Simulation summary

Formula	Theory	Remark	Result
GaTa on HfO₂	r²SCAN with HSE06 band edges	a learned potential made the glass; doubtful	Schottky barrier Φ_p 4.00 eV
Re₃Bi on ZrO₂	r²SCAN with HSE06 band edges	a learned potential made the glass; doubtful	Schottky barrier Φ_p 3.48 eV
TcW on amorphous Al2O3	r²SCAN with HSE06 band edges	a learned potential made the glass; doubtful	Schottky barrier Φ_p 4.26 eV
amorphous Al0.7Sc0.3O1.5 on GaN	r²SCAN with hybrid band edges	a learned potential made the glass	valence-band offset (semiconductor minus the insulator) 1.32 eV
RuAl(110)/1L-PbI₂ contact	r²SCAN+rVV10 with HSE06 band edges	the sheet didn't stay whole; this method failed a lab check: a barrier's change between two contacts, against spectra	Schottky barrier Φ_p 2.09 eV
Ir₃Ti on Al₂O₃	r²SCAN with HSE06 band edges	a learned potential made the glass; doubtful	Schottky barrier Φ_p 3.71 eV
AuTi on HfO₂	r²SCAN with HSE06 band edges	a learned potential made the glass; doubtful	Schottky barrier Φ_p 4.22 eV
MoPb on Al₂O₃	r²SCAN with HSE06 band edges	a learned potential made the glass; doubtful	Schottky barrier Φ_p 4.16 eV
Bi₃Pt on HfO₂	r²SCAN with HSE06 band edges	a learned potential made the glass; doubtful	Schottky barrier Φ_p 3.41 eV
In(001)/1L-BiOCl contact	r²SCAN+rVV10 with HSE06 band edges	this method failed a lab check: a barrier's change between two contacts, against spectra	Schottky barrier Φ_p 3.81 eV
Ba on SiO₂	r²SCAN with HSE06 band edges	a learned potential made the glass; doubtful	Schottky barrier Φ_p 6.42 eV
PdSn on Al₂O₃	r²SCAN with HSE06 band edges	a learned potential made the glass; doubtful	Schottky barrier Φ_p 4.16 eV
In3Ga on amorphous ZrO2	r²SCAN with HSE06 band edges	a learned potential made the glass; doubtful	Schottky barrier Φ_p 3.86 eV
AuCu on amorphous Al2O3	r²SCAN with HSE06 band edges	a learned potential made the glass; doubtful	Schottky barrier Φ_p 3.77 eV
Hf₃Ti on ZrO₂	r²SCAN with HSE06 band edges	a learned potential made the glass; doubtful	Schottky barrier Φ_p 4.17 eV
W₃Pd on ZrO₂	r²SCAN with HSE06 band edges	a learned potential made the glass; doubtful	Schottky barrier Φ_p 3.80 eV